Computed values

amorphous TiO$_2$ film surface with an areal OH density of 4.1/nm², reaction O-H* + TiCl4 → O-TiCl3* + HCl at a full inhibitor layer of butanethiol (bound by BuSH + OH* → C4H9S* + H2O; 2.7 per nm²), 1.46 nm² cell, gas at 10 Pa / transition-state theory on r2SCAN+rVV10 (remark: not checked against measurements; an unconfirmed saddle; one patch of a glass that a learned potential made; the separated products may be too high; with estimated vibrations) / log10 of the net rate per site in s⁻¹, ignoring competing reactions (150 °C) 1.8 / log10 of the net rate per site in s⁻¹, ignoring competing reactions (250 °C) 3.8 / log10 of the net rate per site in s⁻¹, ignoring competing reactions (350 °C) 4.2
bare (0001) face of ruthenium, reaction [C4H7O2]* + Hf(NMe2)4 → NMe2* + [C4H7O2]Hf(NMe2)3* (Hf(NMe2)4 = tetrakis(dimethylamido)hafnium) at a full inhibitor layer of butanoic acid (bound by nPrCOOH → C4H7O2* + ½ H2; 6.3 per nm²), less one molecule per cell,, 1.57 nm² cell, gas at 10 Pa / transition-state theory on r2SCAN+rVV10 (remark: not checked against measurements; from a constrained structure, not a true saddle; the final products' energy is unknown; with estimated vibrations) / log10 of the net rate per site in s⁻¹, ignoring competing reactions (150 °C) -66.9 / log10 of the net rate per site in s⁻¹, ignoring competing reactions (250 °C) -55.4 / log10 of the net rate per site in s⁻¹, ignoring competing reactions (350 °C) -47.5
amorphous HfO$_2$ film surface with an areal OH density of 6.7/nm², reaction [C5H7O2]* + HfCp(NMe2)3 → NMe2* + [C5H7O2]Hf(C5H5)(NMe2)2* (HfCp(NMe2)3 = (cyclopentadienyl)tris(dimethylamido)hafnium) at a full inhibitor layer of acetylacetone (enol) (bound by Hacac + OH* → C5H7O2* + H2O; 3.3 per nm²), 1.19 nm² cell, gas at 10 Pa / transition-state theory on rev-vdW-DF2//r2SCAN+rVV10 (remark: not checked against measurements; a higher saddle may lie on the way; from a constrained structure, not a true saddle; one patch of a glass that a learned potential made; the product can fall back, so it assumes a further step that takes 1 s; with estimated vibrations) / log10 of the net rate per site in s⁻¹, ignoring competing reactions (150 °C) -27.9 / log10 of the net rate per site in s⁻¹, ignoring competing reactions (250 °C) -25.9 / log10 of the net rate per site in s⁻¹, ignoring competing reactions (350 °C) -25.0
a-Si$_3$N$_4$ with 4.3 NH$_2$/nm² and 4.3 NH/nm², reaction N-H* + Ru(EtCp)2 → N-Ru(EtCp)* + EtCpH (Ru(EtCp)2 = bis(ethylcyclopentadienyl)ruthenium) at a full inhibitor layer of 2,2,6,6-tetramethyl-3,5-heptanedione (enol) (bound by Hthd + NH2* → C11H19O2* + NH3; 1.7 per nm²), less one molecule per cell,, 1.16 nm² cell, gas at 10 Pa / transition-state theory on r2SCAN+rVV10 (remark: not checked against measurements; crowded by its periodic images; its edge-sharing tetrahedra may be unusually reactive; one patch of a glass that a learned potential made; the product can fall back, so it assumes a further step that takes 1 s; the reference layer relaxed to a lower form; the slab has a lower form; with estimated vibrations) / log10 of the net rate per site in s⁻¹, ignoring competing reactions (150 °C) -25.6 / log10 of the net rate per site in s⁻¹, ignoring competing reactions (250 °C) -20.6 / log10 of the net rate per site in s⁻¹, ignoring competing reactions (350 °C) -16.7
amorphous Al$_2$O$_3$ film surface with an areal OH density of 7.2/nm², reaction MoOF4 → MoOF3* + F* at a full inhibitor layer of acetic acid (bound by AcOH + OH* → C2H3O2* + H2O; 5.4 per nm²), less one molecule per cell,, 1.11 nm² cell, gas at 10 Pa / transition-state theory on r2SCAN+rVV10 (remark: not checked against measurements; one patch of a glass that a learned potential made; the product can fall back, so it assumes a further step that takes 1 s; the reference layer relaxed to a lower form; the slab has a lower form; with estimated vibrations) / log10 of the net rate per site in s⁻¹, ignoring competing reactions (250 °C) -11.7 / log10 of the net rate per site in s⁻¹, ignoring competing reactions (400 °C) -12.2 / log10 of the net rate per site in s⁻¹, ignoring competing reactions (550 °C) -12.5
bare (111) face of copper, reaction [C2F3O2]* + Ru(tmm)(CO)3 → [C2F3O2]Ru(tmm)(CO)2* + CO (Ru(tmm)(CO)3 = tricarbonyl(trimethylenemethane)ruthenium) at a full inhibitor layer of CF3COOH (bound by CF3COOH → C2O2F3* + ½ H2; 6.1 per nm²), less one molecule per cell,, 1.48 nm² cell, gas at 10 Pa / transition-state theory on r2SCAN+rVV10 (remark: not checked against measurements; no saddle was found; the products lie above the transition state; with estimated vibrations) / log10 of the net rate per site in s⁻¹, ignoring competing reactions (150 °C) -18.5 / log10 of the net rate per site in s⁻¹, ignoring competing reactions (250 °C) -15.0 / log10 of the net rate per site in s⁻¹, ignoring competing reactions (350 °C) -12.7
bare (110) face of tungsten, reaction Hf(NEtMe)4 → C12H31HfN4* + H* (by C-H scission; Hf(NEtMe)4 = tetrakis(ethylmethylamido)hafnium) at a full inhibitor layer of acetylacetone (enol) (bound by Hacac → C5H7O2* + ½ H2; 2.7 per nm²), less one molecule per cell,, 1.48 nm² cell, gas at 10 Pa / transition-state theory on rev-vdW-DF2//r2SCAN+rVV10 (remark: not checked against measurements; an unconfirmed saddle; assumes that the H is carried off; other bonds change too; with estimated vibrations) / log10 of the net rate per site in s⁻¹, ignoring competing reactions (150 °C) -2.9 / log10 of the net rate per site in s⁻¹, ignoring competing reactions (250 °C) -3.7 / log10 of the net rate per site in s⁻¹, ignoring competing reactions (350 °C) -4.3
amorphous SiO$_2$ film surface with an areal OH density of 4.1/nm², reaction O-H* + ZrCl4 → O-ZrCl3* + HCl at a full inhibitor layer of (dimethylamino)trimethylsilane (bound by SiMe3(NMe2) + H* → SiC3H9* + C2H7N; 2.8 per nm²), less one molecule per cell,, 1.45 nm² cell, gas at 10 Pa / transition-state theory on ωB97M-V//r2SCAN+rVV10 (remark: not checked against measurements; one patch of a glass that a learned potential made; the slab has a lower form; with estimated vibrations) / log10 of the net rate per site in s⁻¹, ignoring competing reactions (150 °C) 2.9 / log10 of the net rate per site in s⁻¹, ignoring competing reactions (250 °C) 2.4 / log10 of the net rate per site in s⁻¹, ignoring competing reactions (350 °C) 2.0
bare (110) face of molybdenum, reaction [C5H7O2]* + MoCp2H2 → H* + [C5H7O2]MoH(C5H5)2* (MoCp2H2 = bis(cyclopentadienyl)dihydridomolybdenum) at a full inhibitor layer of acetylacetone (enol) (bound by Hacac → C5H7O2* + ½ H2; 3.3 per nm²), 1.54 nm² cell, gas at 10 Pa / transition-state theory on optB88-vdW//r2SCAN+rVV10 (remark: not checked against measurements; from a constrained structure, not a true saddle; its electronic state is in doubt; the final products' energy is unknown; with estimated vibrations) / log10 of the net rate per site in s⁻¹, ignoring competing reactions (150 °C) -68.6 / log10 of the net rate per site in s⁻¹, ignoring competing reactions (250 °C) -55.7 / log10 of the net rate per site in s⁻¹, ignoring competing reactions (350 °C) -47.0
clean (100)-oriented TiN surface, reaction RuO4 → RuO3* + O* at a full inhibitor layer of bis(dimethylamino)dimethylsilane (bound by SiMe2(NMe2)2 → SiC4H12N* + C2H6N*; 1.1 per nm²), less one molecule per cell,, 1.78 nm² cell, gas at 10 Pa / transition-state theory on r2SCAN+rVV10 (remark: not checked against measurements; from a constrained structure, not a true saddle; its electronic state is in doubt; other bonds change too; with estimated vibrations) / log10 of the net rate per site in s⁻¹, ignoring competing reactions (150 °C) 4.3 / log10 of the net rate per site in s⁻¹, ignoring competing reactions (250 °C) 4.3 / log10 of the net rate per site in s⁻¹, ignoring competing reactions (350 °C) 4.2
AlN(0001), with NH2 on three in four of the top Al atoms and NH3 on the rest, reaction N-H* + Ru(C6H6)(chd) → N-Ru(C6H6)(chd·H)* (Ru(C6H6)(chd) = (benzene)(1,3-cyclohexadiene)ruthenium), 1.00 nm² cell, gas at 10 Pa / transition-state theory on rev-vdW-DF2//r2SCAN+rVV10 (remark: this method missed its lab check on sticking probabilities; a lower path may exist; includes a surface proton's move; the polar slab has an unscreened field; the product can fall back, so it assumes a further step that takes 1 s) / log10 of the net rate per site in s⁻¹, ignoring competing reactions (150 °C) -26.8 / log10 of the net rate per site in s⁻¹, ignoring competing reactions (250 °C) -24.6 / log10 of the net rate per site in s⁻¹, ignoring competing reactions (350 °C) -23.1 / log10 of the net rate per site in s⁻¹, ignoring competing reactions (450 °C) -22.0